First-principles data

| Crystal | Functional | γ_int [J m-2] |
|---|---|---|
| ZnSe(001)/Y₂In interface | r²SCAN | -1.89 |
| SiGe(110)/RhPb interface | r²SCAN | -0.30 |
| CdZnTe₂(110)/Bi interface | r²SCAN | 0.46 |
| AlAs(001)/Er interface | r²SCAN | -2.81 |
| 6H-SiC(0001)/TiTe interface | r²SCAN | 1.52 |
| ZnO(000-1)/TaPd₃ interface | r²SCAN | -0.50 |
| SiGe(100)/ZrW₂ interface | r²SCAN | 0.13 |
| AlP(001)/Pb interface | r²SCAN | 0.89 |
| 3C-SiC(100)/MoP interface | r²SCAN | 1.50 |
| AlN(10-10)/NiB interface | r²SCAN | 1.85 |
| HfGe2 on GaP(001) | r²SCAN | 0.39 |
| GaN(000-1)/YSb interface | r²SCAN | 0.68 |
| 6H-SiC(000-1)/MgAu interface | r²SCAN | 2.04 |
| Ge(100)/Er₃Si₅ interface | r²SCAN | 0.11 |
| Si(100)/Er₅Si₃ interface, with As segregation | r²SCAN | 0.11 |
| ZnS(001)/Hf₃Si₂ interface | r²SCAN | 0.36 |
| Nb3Ga on Si(110) | r²SCAN | 0.15 |
| ZnSe(001)/ScPd₃ interface | r²SCAN | 0.19 |
| YRh5 on InP(110) | r²SCAN | -1.14 |
| Si(111)/PtAl₂ interface | r²SCAN | 0.73 |
| AlAs(110)/VPd₂ interface | r²SCAN | 0.33 |
| GaN(0001)/YS interface | r²SCAN | 0.75 |
| Tm on InGaAs2(110) | r²SCAN | -3.46 |
| NbB2 on c-BN(001) | r²SCAN | 4.14 |
| W on BP(110) | r²SCAN | 2.24 |
| GaN(000-1)/Pd₃B interface | r²SCAN | 1.33 |
| Ti3Au on Cd2SeTe(110) | r²SCAN | 0.42 |
| β-Ga₂O₃(001)/ZrGe₂ interface | r²SCAN | 0.85 |
| ZrVSi on α-Ga2O3(0001) | r²SCAN | -2.96 |
| Ge(111)/Ca₅Si₃ interface | r²SCAN | 0.02 |
| Ge(100)/TiCu interface | r²SCAN | -0.30 |
| CoSi2 on Si(110), with segregated Sb | r²SCAN | 1.22 |